First-principles data

Co3Ca2Sr2F14 (P-62m) was studied in PBE+U, where its lattice constant a equals 6.938 Å and its lattice constant c equals 6.809 Å.